Calculated properties

[DFT-r2SCAN] amorphous Ga-Zn oxide (Ga:Zn = 1:1), Ga atom (neighbours O at 1.81, 1.84, 1.85 and 1.86 Å; nearest metal Ga at 3.05 Å; 4.64 Å from the defect) at an O vacancy (charge +1; the missing O was bonded to 2 Ga and 1 Zn; nearest metals Zn at 1.5 Å, Ga at 1.8 Å, Ga at 3.0 Å, Ga at 3.1 Å and Ga at 3.3 Å) (remark: a learned potential made the glass; this form is never the stable one in HSE06): net s spin on the atom (in its PAW sphere) = 0.001 electrons, net p spin on the atom (in its PAW sphere) = 0.001 electrons, net d spin on the atom (in its PAW sphere) = 0.000 electrons
[HSE06 on r²SCAN+rVV10 geometries] rock-salt Ga0.75Sc0.25N doped with 12.5 at.% Lu (cation basis), fully relaxed, single Ga30Sc12Lu6N48 SQS (remark: not checked against measurements): highest filled level relative to the wurtzite phase's (aligned at the anions) = 0.67 eV, lowest empty level relative to the wurtzite phase's (aligned at the anions) = -0.12 eV
[r²SCAN with HSE06 band edges] orthorhombic ordered Hf0.5Zr0.5O2 in Cmmm, B_i (remark: a lower state may be missing; the carriers may be the host's own; a charge may not be stable; a further charge may be stable): lowest stable charge = -5 e
[r²SCAN+rVV10] otherwise clean Si(001)-(2×1) with rebonded SB step edges, reaction H* + H* → H2(g) (recombinative desorption) at the two atoms of the upper terrace's last dimer (Ge-H and Ge-H), A = 4.73 nm² per surface cell (remark: the steps were kept buckled, though a level form with spins is lower in some methods): H-H distance at the transition state (a bond that the reaction forms) = 0.96 Å, Ge-H distance at the transition state (a bond that the reaction breaks, shorter of two) = 1.82 Å, Ge-H distance at the transition state (a bond that the reaction breaks, longer of two) = 1.93 Å, lower bound on the transition state's imaginary frequency = 922 cm-1